When cubic HfWIn₄ (space group F-43m) is calculated with HSE03, the density of electronic states g(E) within roughly 0.2 eV on either side of the Fermi level is 0.743 states/eV per atom.
When tetragonal LaZn₂Sb (space group P4/mmm) is calculated with MS-B86bl, the density of electronic states g(E) within roughly 0.2 eV on either side of the Fermi level is 0.443 states/eV per atom and the average Fermi velocity is 5.965 10⁵ m/s.
We ran DFT-r2SCAN on orthorhombic ordered Hf₀.₇₅Zr₀.₂₅ (space group Pmm2) (cell parameters taken from Sc₃Zr) and found that its density of electronic states g(E) within roughly 0.2 eV on either side of the Fermi level is 0.752 states/eV per atom, its average Fermi velocity is 3.832 10⁵ m/s, its orientationally averaged unscreened plasma frequency is 3.905 eV and its direction-averaged ρλ is 15.20 10⁻¹⁶ Ω m².
We ran MS-PBEl on tetragonal TiGeTe (space group P4/nmm) (cell parameters taken from HfGeTe) and found that its density of electronic states g(E) within roughly 0.2 eV on either side of the Fermi level is 0.322 states/eV per atom.
When cubic TiCu₃ (space group Pm-3m) is calculated with DFT-PBEsol, the density of electronic states g(E) within roughly 0.2 eV on either side of the Fermi level is 1.464 states/eV per atom, the average Fermi velocity is 2.259 10⁵ m/s, the spin polarisation of the electronic states near the Fermi level is 25.31 % and the largest local magnetic moment (spin contribution) is 0.542 μ_B.
In experiments on Fe3Al (Fm-3m), the ordered moment is 2.18 μB (DO3, for Fe, 300 K, Fe_II site, spin moment, corrected to perfect atomic order). When D03-ordered triiron aluminide is calculated with DFT-HSE06, the density of electronic states g(E) within roughly 0.2 eV on either side of the Fermi level is 0.479 states/eV per atom, the spin polarisation of the electronic states near the Fermi level is -51.92 % and the largest local magnetic moment (spin contribution) is 3.180 μ_B.
We ran DFT-r2SCAN on tetragonal VAu₄ (space group I4/mmm) ((001) in-plane biaxial strain of +1.5%) and found that its density of electronic states g(E) within roughly 0.2 eV on either side of the Fermi level is 0.622 states/eV per atom, its strain energy Es is 2.689 meV per atom and its mean in-plane stress (negative in compression) is 1.793 GPa.
When orthorhombic Si₃CSn₂ (space group Imm2) ((100) in-plane biaxial strain of +0.75%) is calculated with rVV10, the density of electronic states g(E) within roughly 0.2 eV on either side of the Fermi level is 0.165 states/eV per atom.